Computed values

W substituting for Al at the Σ3 (111)[1-10] symmetric tilt grain boundary in CsCl-type NiAl, 1.76 solute atoms per nm² by PBEsol + Landauer transport (remark: the same calculation in r2SCAN missed its lab check on pure metals' clean boundaries; may not be converged) → added area-specific resistance vs. the undoped boundary 0.668 fΩ m², resistance–area product (RA) 1.35 fΩ m², mean electron reflectance 59.3 %, conductance per area from the Landauer formula 0.4406 ×10¹⁵ S/m²
substitutional Ru on the Cu sublattice at the (211) twin boundary of θ-CuAl2, number of solute atoms per unit GB area = 2.71 nm⁻² by LAK + Landauer transport (remark: the same calculation in r2SCAN missed its lab check on pure metals' clean boundaries; may include another fault beside the boundary; may not be converged) → added area-specific resistance vs. the undoped boundary 0.192 fΩ m², resistance–area product (RA) 1.14 fΩ m², mean electron reflectance 51.5 %, conductance per area from the Landauer formula 0.4521 ×10¹⁵ S/m²
carbon interstitial in an asymmetric Σ27 CSL boundary of fcc iridium, misorientation angle 35.4°, boundary planes (1 -4 1)/(-11 -4 5), site 134 of 148, sorted from most to least stable with an ML potential, 1.06 solute atoms nm⁻² by r2SCAN + Landauer transport (remark: this method missed its lab check on pure metals' clean boundaries) → added area-specific resistance vs. the undoped boundary 0.008 fΩ m², resistance–area product (RA) 0.630 fΩ m², electron reflection coefficient R (mean), (1 -4 1) side incidence 56.6 %, electron reflection coefficient R (mean), (-11 -4 5) side incidence 55.7 %, conductance per area from the Landauer formula 0.8918 ×10¹⁵ S/m²
P at the Σ11 (332)[1-10] symmetric tilt grain boundary in fcc Cu, solute in place of Cu, solute density per area 0.83 nm⁻² by r2SCAN + Landauer transport (remark: this method missed its lab check on pure metals' clean boundaries; may not be converged) → added area-specific resistance vs. the undoped boundary 0.062 fΩ m², resistance–area product (RA) 0.245 fΩ m², mean electron reflectance 21.6 %, conductance per area from the Landauer formula 0.8796 ×10¹⁵ S/m²
Ti substituting for Sc at the Σ11 (113)[1-10] symmetric tilt grain boundary in L12 Al3Sc, 1.81 solute atoms per nm² by PBEsol + Landauer transport (remark: the same calculation in r2SCAN missed its lab check on pure metals' clean boundaries; may not be converged) → added area-specific resistance vs. the undoped boundary -0.030 fΩ m², resistance–area product (RA) 1.68 fΩ m², mean electron reflectance 49.1 %, conductance per area from the Landauer formula 0.2926 ×10¹⁵ S/m²
Ti solute at the Al Σ5(210)[001] STGB (fcc), solute in place of Al, solute density per area 5.61 nm⁻² by PBEsol + Landauer transport (remark: the same calculation in r2SCAN missed its lab check on pure metals' clean boundaries; the solute changed the boundary's structure; may not be converged) → added area-specific resistance vs. the undoped boundary 0.552 fΩ m², resistance–area product (RA) 0.938 fΩ m², mean electron reflectance 58.4 %, conductance per area from the Landauer formula 0.6225 ×10¹⁵ S/m²
Ag at the Σ3 (111)[1-10] symmetric tilt grain boundary in bcc W, substituting for W, 1.44 solute atoms per nm² by r2SCAN + Landauer transport (remark: this method missed its lab check on pure metals' clean boundaries; the functionals differ widely on the added resistance; may not be converged) → added area-specific resistance vs. the undoped boundary -0.18 fΩ m², resistance–area product (RA) 1.28 fΩ m², mean electron reflectance 52.1 %, conductance per area from the Landauer formula 0.4052 ×10¹⁵ S/m²